First-principles data

VPt₂Se₆ (C2/m, monoclinic) | PBE+D3(BJ) | unit-cell parameter a: 19.06 Å | lattice parameter b: 3.658 Å | c lattice constant: 5.164 Å | calculated density: 8.439 g/cm3 | nearest-neighbor distance averaged over all atoms: 2.516 Å | ∠(a, c) of the conventional cell: 90.30 °
CoNiAl₂ (Pm, monoclinic), -1.6% isotropic strain within the (001) plane | PBEsol | magnetic moment per atom: 0.07 μB/atom
Fe6Co5Pt (Pmmm) | PBEsol | calculated density: 9.997 g/cm3 | nearest-neighbor distance averaged over all atoms: 2.427 Å | unit-cell parameter a: 2.802 Å | lattice parameter b: 5.681 Å | c lattice constant: 8.607 Å | average Pt-site bond length (8 nearest neighbors): 2.574 Å
CaMnF₄ (I4/mcm, tetragonal), +2.4% (001) biaxial strain, out-of-plane dimension fixed | PBE | nearest-neighbor distance averaged over all atoms: 2.140 Å | shortest bond length from Mn to its first coordination sphere: 2.086 Å | largest Mn–ligand distance in the first coordination shell: 2.086 Å